Computed values

MACE-MPA-0 (machine-learned potential) gives Ag2CuAl (P4/mmm, No. 123) (at a pressure of 8 GPa) a V/N of 14.6 Å^3/atom.

LDA+SOC gives MnNbP2 (P-3m1, No. 164) (at a pressure of 4.5 GPa) a N(E) within ~0.2 eV of EF of 0.605 states/eV per atom and a largest local magnetic moment (spin contribution) of 1.694 μ_B.

PET-OMat-S (machine-learned potential) predicts that InGaAs2 (Aem2, No. 39) (-1.5% [001] uniaxial strain) has a V/N of 26.5 Å^3/atom.

DFT-LDA gives Ti2WSi2Ge4 (C2, No. 5) ([010] axis strained by +2.4%, remaining dimensions unchanged) a N(E) within ~0.2 eV of EF of 0.319 states/eV per atom.

vdW-DF-cx gives Si3C2Ge (I-4m2, No. 119) (biaxial ε∥ = -4.5%, (001) plane) a N(E) within ~0.2 eV of EF of 0.275 states/eV per atom.

DFT (PBE) predicts that CdHgTe2 (P3m1, No. 156) (at a pressure of 2 GPa) has a lowest q = 0 optical phonon frequency ν_opt (minus sign if imaginary) of 14.48 1/cm.

DFT (PBE) gives 8H-zinc(II) sulfide (+2% [0001] uniaxial strain) a calculated lowest direct band-gap energy E_dir of 1.924 eV. Measurements on unstrained ZnS (8H, P63mc) find a band gap of 3.83 eV.

MACE-MPA-0 (machine-learned potential) gives Ba2YPaO6 (Fm-3m, No. 225) a V/N of 17.5 Å^3/atom.